Compound, Symmetry, System, Method, Remark, Result
ordered Ba0.5Sr0.5Te, #166, "neutral Ba interstitial (Ba(i)), 28-site supercell, all Δμ = 0 relative to the elemental phases", HSE06, doubtful: it includes the strain energy of another functional's geometry, defect formation enthalpy ΔH_f 2.9 eV
ordered Mg0.25Cd0.25Zn0.5Se, #8, -, PET-OMat-S (machine-learned potential), -, E_f -0.8 eV/atom
Ti3IrCo2, #123, -, PBEsol, -, electronic DOS in a window of about ±0.4 eV centered on the Fermi energy 1.104 states/eV per atom; spin polarisation in the vicinity of the Fermi level 6.73 %; maximum atom-resolved spin moment 0.775 μ_B
Ta3Mo2Rh, -, "(010) film, about 13 Å thick ({110} on the underlying cubic axes), with W for the outermost Mo", PBEsol, -, electronic DOS in a window of about ±0.2 eV centered on the Fermi energy 0.830 states/eV per atom